DFT results

Sr2ZnNAs (P21/m), (100) face, 13.0 Å film by HSE06 hybrid DFT => calculated band-gap energy 1.03 eV
Ta2Se3 (P21/m), (010) face, 10.1 Å film by DFT (PBEsol) (remark: doubtful: this method may have relaxed the cell to another structure than the given one) => calculated band-gap energy 0.00 eV
CrRh3, (100) thin film, about 8 Å thick by PBEsol+DMFT => calculated band-gap energy 0.00 eV
In2Ga3N3As2 (Cm), (010) face, 7.2 Å film by HISS => calculated band-gap energy 1.90 eV
Ru2PtNiAl4 (P4mm), (110) face, 8.5 Å film by r2SCAN meta-GGA => calculated band-gap energy 0.00 eV
Al2S3 (C2/m), (100) surface, 22.3 Å film by HSE06 hybrid DFT => calculated band-gap energy 2.66 eV [experiment: bulk Al2S3 (P61): band gap 4.1 eV]
NiPt2Ag5 (Cmmm) by PBEsol+DMFT => calculated band-gap energy 0.00 eV
KErTe2 (R-3m), (11-20) face, 4.4 Å film by HSE06 hybrid DFT => calculated band-gap energy 2.88 eV
KAg2VO4 (I-42m), (100) face, 8.7 Å film by HISS => calculated band-gap energy 3.33 eV
Pd3Sn (I4/mmm), (100) surface, 4.1 Å film by HSEsol => calculated band-gap energy 0.00 eV
ordered Cd0.25Mg0.5Hg0.25S0.75Se0.25 (Amm2) by optB88-vdW => calculated band-gap energy 1.37 eV
Sb2STe2 (P2/m) by rev-vdW-DF2 => calculated band-gap energy 0.00 eV